Q: What does PBEsol give for the band of the Si-H stretch of SiH bonded to three Si (4 modes per cell) beside the reacting site before the step BCl3(g) → BCl2* + Cl* (at two bonded surface atoms (bare Si and bare Si)) on otherwise H-passivated (110) surface of Si (simulation cell of 1.3 nm²) (remark: not checked against measurements)?
A: The infrared intensity (per cell, field normal to the surface) is 30 km/mol.

Task: estimate the PBEsol result for the band of the Mo-O stretch of O bonded to Mo (one mode per cell) at the reacting site after the step O-MoOCl3* + H2O → O-MoOCl2(OH)* + HCl (earlier: MoOCl4 binds at O-H and loses Cl as HCl) on hydroxylated α-cristobalite SiO2(101) (single silanols, 4.9 OH/nm²) (simulation cell of 1.6 nm²) (remark: not checked against measurements; the product may have lower forms; rough, from few k-points).
Answer: infrared intensity (per cell, summed over both in-plane directions) 130 km/mol

Q: What does PBEsol give for the band of the scissor of CH2 bonded to C and Ir (mixed with the C-C stretch of CH2 bonded to C and Ir; one mode per cell) at the reacting site after the step Pt(MeCp)Me3 → C9H15Pt* + H* (Pt(MeCp)Me3 dissociates at a C-H bond of the ring's methyl) on Ir(111) (clean) (simulation cell of 1.0 nm²) (remark: not checked against measurements; the product may have lower forms)?
A: The infrared intensity (per cell, field normal to the surface) is 0.2 km/mol.

Task: estimate the PBEsol result for the band of the symmetric Si-N stretch of NH bonded to two Si (mixed with the motion of the slab's own bonds; one mode per cell) at the reacting site after the step N-H* + SiCl4 → N-SiCl3* + HCl on NH2/NH-terminated β-Si3N4(0001) (6.0 NH2 nm⁻², 6.0 NH nm⁻²) (simulation cell of 1.5 nm²) (remark: not checked against measurements; the product may have lower forms; less sure, as it couples to atoms that were held; rough, from few k-points).
Answer: infrared intensity (per cell, summed over both in-plane directions) 49 km/mol

Task: estimate the r²SCAN+rVV10 result for the band of the antisymmetric C-H stretch of CH3 bonded to N (mixed with the C-H stretch of CH3 bonded to N; the 2nd highest in wavenumber of 3 such; 7 modes per cell) at the reacting site after the step Hf(NMe2)4 → Hf(NMe2)3* + NMe2* on bare AlN(10-10) (0.9 nm² cell) (remark: not checked against measurements; the product may have lower forms).
Answer: infrared intensity (per cell, field normal to the surface) 65 km/mol

Task: estimate the PBEsol result for the band of the antisymmetric Mo-F stretch of F bonded to Mo and W (mixed with the W-F stretch of F bonded to Mo and W; 2 modes per cell) at the reacting site after the step MoF6 → MoF5* + F* on W(110) (clean) (simulation cell of 1.1 nm²) (remark: not checked against measurements; the product may have lower forms).
Answer: infrared intensity (per cell, field normal to the surface) 0.2 km/mol

Q: What does rev-vdW-DF2 give for the band of the symmetric Hf-O stretch of OH bonded to two Hf (mixed with the bend of OH bonded to two Hf; one mode per cell) at the reacting site after the step OH* + MeSO3H → O3SMe* + H2O on hydroxylated monoclinic HfO2(-111), with 2.3 terminal OH and 2.3 bridging OH per nm² (1.3 nm² cell) (remark: not checked against measurements; the product may have lower forms; less sure, as it couples to atoms that were held)?
A: The infrared intensity (per cell, field normal to the surface) is 9.8 km/mol.

Task: estimate the rev-vdW-DF2 result for the band of the antisymmetric deformation of SiH3 bonded to O (the lower in wavenumber of 2 such; one mode per cell) at the reacting site before the step O-SiH3* + H2O → O-SiH2(OH)* + H2 (earlier: SiH3(NiPr2) binds at O-H and loses NiPr2 as HNiPr2) on amorphous InGaZnO4 with 6.9 OH per nm² (1.2 nm² cell) (remark: not checked against measurements; one small patch, and a learned potential made the glass).
Answer: infrared intensity (per cell, field normal to the surface) 3.0 km/mol